Computed values

## the reaction Ir(EtCp)(chd)* → Ir(chd)* + (EtCp)* on Ir(211) precovered with 5.5 H per nm², 1.82 nm² cell, chd: 1,3-cyclohexadiene
harmonic transition-state theory on r2SCAN+rVV10//rev-vdW-DF2 results
remark: the same calculation in rev-vdW-DF2 missed its lab check on clean surfaces' barriers; may be too fast, as any rise to the separated fragments isn't counted
log10(reaction probability per collision from the gas) at 300 °C, site blocking by the layer ignored: 0.0

## the reaction Co(Me-amd)2* → Co(Me-amd)* + Me-amd* on Si-terminated CoSi2(111) precovered with 5.4 CH3 per nm², 1.49 nm² cell, Me-amd: N,N'-dimethylacetamidinate
harmonic transition-state theory on optB88-vdW//rev-vdW-DF2 results
remark: the same calculation in rev-vdW-DF2 missed its lab check on clean surfaces' barriers; the barrier may be far too high, as the path may not begin at the reactant's lowest pose; the surface itself rearranges; the barrier may be far too high, as the top wasn't joined to the reactant; no saddle, as the path falls straight to the products; may be too fast, as any rise to the separated fragments isn't counted
log10(reaction probability per collision from the gas) at 300 °C, site blocking by the layer ignored: 0.0